Calculated properties

crystal, space group, system, method, remark, result
"InCl₃ on a Si(100)-(2×1) slab whose dimers each hold one OH and one H, with all OH on the same side of the row", -, 0.85 intact molecules per nm², r²SCAN+rVV10, -, shortest In(adsorbate)-O(surface) bond length 2.17 Å; smallest H-acceptor separation among surface-donated O-H···Cl hydrogen bonds 2.31 Å; maximum adsorption-induced In–Cl bond length change 0.063 Å
"rupture of the silicon–oxygen bond of SiF₃–OB(OH)₂, a molecular model of borosilicate glass, through H₃O⁺-mediated acid hydrolysis in water", -, "plus 3 explicit H2O, etchant conc. 1 M, proceeding associatively", ωB97M-V/C-PCM//B3LYP-D4, "this method missed its lab check; no saddle was found, so a constrained structure stands in for it; probably too high, as the hydronium must stay beside the bond", "relative Gibbs energy of TS1 (Si-O formation, 25 °C, separated reactants taken as zero) 49.9 kJ/mol"
amorphous Si₃N₄ surface with 4.3 NH₂ nm⁻² and 4.3 NH nm⁻², -, "reaction N-H* + MoO2Cl2 → N-MoO2Cl* + HCl at a full inhibitor layer of phenol (bound by phenol → C6H5O* + H*; 1.7 per nm²), less one molecule per cell,, A = 1.16 nm² per cell", r²SCAN+rVV10, not checked against measurements; its edge-sharing tetrahedra may be unusually reactive; one patch of a glass that a learned potential made; the slab has a lower form, "transition-state energy referenced to the reactants at infinite separation -0.53 eV; activation barrier relative to the adsorbed state 0.92 eV; reaction energy including product desorption, relative to the separated reactants -0.30 eV"
cubic NiAl, Pm3̄m, Si-on-Ni substitution (Si_Ni), DFT-r2SCAN, not checked against measurements, dissolution energy of Si with elemental bulk Si and Ni as reference states 2.14 eV